Calculated properties

With mBEEF, we obtain for a neutral Ba-on-Cd antisite in Ba2CdH6 (space group I4/mmm) (36-atom cell, from the pure elements) (remark: doubtful: it includes the strain energy of another functional's geometry) an E$_f$ of 1.11 eV.

With GGA-PBEsol, we obtain for the Fe$_{\mathrm{Cu}}$ defect in Zr$_2$Cu$_2$Si$_2$AsP (space group P4mm) (1 in every 8 substituted) a DOS near E$_F$ (about ±0.4 eV) of 0.278 states/eV per atom, a spin polarization P close to the Fermi level of -27.18 %, a net μ$_{spin}$ per cell of 1.687 μ_B and a largest local magnetic moment (spin contribution) of 1.630 μ_B.

Calculations on the (10-10) surface of YAuIn (space group P-62m) (19.8 Å film) with r²SCAN yield a DOS near E$_F$ (about ±0.2 eV) of 0.534 states/eV per atom.

Calculations on the (100) surface of MgSeO3 (space group Pnma) (11.8 Å film) with MACE-MPA-0 (machine-learned potential) yield an E$_{surf}$ of 0.57 J/m^2.

With r²SCAN+SOC, we obtain for the Se$_{\mathrm{Te}}$ defect in Nb$_5$Te$_4$ (space group I4/m) (1 in every 12 substituted) a DOS near E$_F$ (about ±0.4 eV) of 0.594 states/eV per atom.

Calculations on the (110) surface of MgHf4Zn5 (space group P4/mmm) (6.9 Å film) with r²SCAN yield a ⟨d$_{NN}$⟩ of 2.789 Å, a distance between the top and bottom atomic planes of the slab of 5.018 Å and a minimum nearest-neighbour distance of 2.734 Å.

With r²SCAN, we obtain for MnFeCo$_3$PtNi$_2$ (space group P2/m) a mass per unit volume of 10.46 g/cm³, a ⟨d$_{NN}$⟩ of 2.501 Å, a lattice parameter along the a axis of 5.266 Å, a b of 3.395 Å, a lattice constant c of 5.328 Å and an angle β between the conventional lattice vectors a and c of 90.64 degrees.

Calculations on a thin film exposing the (001) face of TaMoB (with a thickness of about 8 Å, orientation given in the ordered crystal's own axes) with GGA-PBEsol yield a work function of 3.96 eV.

With rMS-RPBEl, we obtain for the Cr$_{\mathrm{Mg}}$ defect in B8 magnesium telluride (1 in every 24 substituted) a calculated widest DOS gap near the Fermi level E$_F$ of 0.808 eV and a calculated electronic gap between occupied and empty levels of 0.000 eV. In experiments on undoped MgTe (phase not stated), the band gap is 3.49 eV.

With r²SCAN, we obtain for Ba$_2$ZnO$_3$ (space group C2/c) a formation energy of -2.46 eV per atom.

With rev-vdW-DF2, we obtain for Sb substituting for Si (4-fold site) in IrNiSi4 (space group R-3m) (1 in 16) (remark: doubtful: it includes the strain energy of another functional's geometry) a substitutional energy of 1.59 eV.

Calculations on the neutral V$_{\mathrm{Ge}}$ defect (site 1 of 7) in ordered Sn$_{0.5}$Ge$_{0.5}$ (space group R3m) (42-site supercell) with GGA-PBEsol yield a DOS near E$_F$ (about ±0.4 eV) of 0.226 states/eV per atom.

With TM, we obtain for the neutral Al$_{\mathrm{i}}$ defect in Sr$_2$Pd$_3$AlSi$_4$ (space group P-4m2) (30-site supercell) a DOS near E$_F$ (about ±0.4 eV) of 0.339 states/eV per atom.

With r²SCAN, we obtain for ordered Hg$_{0.5}$Zn$_{0.5}$O (space group R-3m) an electron effective mass of 0.35 m_e.

Calculations on H$_6$PNO$_4$ (space group I-42d) with HSE yield a calculated widest DOS gap near the Fermi level E$_F$ of 7.519 eV and a calculated electronic gap between occupied and empty levels of 7.519 eV. As measured, it has an optical gap of 6.8 eV (approximate one-photon absorption edge).

With SOGGA, we obtain for the neutral Ru$_{\mathrm{Ni}}$ defect in RuPt$_2$NiAl$_4$ (space group I4/mmm) (32 atoms per supercell, pure elements as reference) (remark: doubtful: it includes the strain energy of another functional's geometry) an E$_f$ of -0.47 eV.

With r²SCAN+SOC, we obtain for ScTa2Ru (space group Immm) an atomic volume of 17.4 Å³ per atom.

With r²SCAN, we obtain for C substituting for Sb in ZnSnSb2 (space group I-42d) (1 in 16) (remark: doubtful: the k-mesh, or the interpolation on it, may be too coarse) a lattice parameter along the a axis of 6.261 Å and a lattice constant c of 12.27 Å.

Calculations on MnRh$_6$CdIn$_4$ (space group Cmmm) with PET-OMat-S (machine-learned potential) yield a bulk modulus of 146 GPa.

With r²SCAN+rVV10, we obtain for a sheet of NiSe (space group P-3m1) (1 layer) a cleavage energy of 0.38 J/m^2.

With HSE, we obtain for the Mn$_2$CoNi (100) surface (space group I-4m2) (7.0 Å thick film) a DOS near E$_F$ (about ±0.2 eV) of 0.251 states/eV per atom, a spin polarization P close to the Fermi level of -10.86 % and a largest local magnetic moment (spin contribution) of 4.117 μ_B.

With GGA-PBEsol, we obtain for a thin film exposing the (110) face of Co$_2$AlSi (thickness t ≈ 8 Å (ordered-cell indices), In substitution at the outermost Al sites) a magnetic moment of 0.11 μB per atom.

With HSE, we obtain for Ga substituting for Ge (site 2 of 2) in SrGe3 (space group I4/mmm) (1 in 24) a substitutional energy of -0.15 eV.

With r²SCAN, we obtain for a neutral P interstitial in In2BPAs2 (space group Imm2) (30-atom cell) a maximum host-atom displacement Δr$_{max}$ of 1.005 Å.